{"formula": "rhombohedral WSSe", "sg": "R3m, #160", "case": "atomically thin sheet, layer count 1", "xc": "MS2", "remark": "doubtful", "conduction band minimum below the vacuum level [eV]": 4.05}
{"formula": "rhombohedral gallium monotelluride", "sg": "R3m, #160", "case": "atomically thin sheet, 2 monolayers", "xc": "HSE06@PBE", "remark": "doubtful", "conduction band minimum below the vacuum level [eV]": 3.77}
{"formula": "orthorhombic GaAl2N3", "sg": "Cmc21, #36", "case": "(100) slab, t_film = 4.7 Å", "xc": "RPBE", "conduction band minimum below the vacuum level [eV]": 3.34}
{"formula": "CdI2-type hafnium(IV) sulfide", "case": "atomically thin sheet, 3 monolayers", "xc": "HSE06@PBE", "conduction band minimum below the vacuum level [eV]": 4.85}